Simulation summary

[r²SCAN] Mo at the Σ9 (114)[1-10] symmetric tilt grain boundary in fcc Rh, substituting for Rh, 0.82 solute atoms per nm²: min. Mo-Rh interatomic distance, d_min = 2.54 Å, molybdenum solute charge by Bader partitioning = 1.08 e, expansion normal to the boundary relative to the clean boundary = 0.01 Å